Calculated properties

## BaAl2HfO6 (R32)
RPBE results
CBM effective mass: 0.65 m_0

## SiPb (Pm-3m)
DFT-PBE results
electronic density of states near the Fermi level (within about 0.2 eV): 0.589 states/eV per atom